Calculated properties

| formula | symmetry | functional | remark | net moment [μB/atom] |
|---|---|---|---|---|
| Cu3Sb | Cmcm | DFT-r2SCAN | - | 0.00 |
| SrSi4O9 | P-6c2 | DFT-r2SCAN | - | 0.00 |
| Al3Mg8Cu4GeSe16 | Cm | r2SCANh | - | 0.00 |
| Ba26HfCO26 | Fm-3m | r2SCAN0 | - | 0.00 |
| Ge2ClF3 | P213 | r2SCAN+rVV10 | - | 0.00 |
| Zr2SmN3 | P63mc | DFT-r2SCAN | 4f moments left out | 0.00 |
| Ru2NiSc2Si | Cmcm | DFT-PBEsol | - | 0.00 |
| In5Te | Cm | DFT-r2SCAN | - | 0.00 |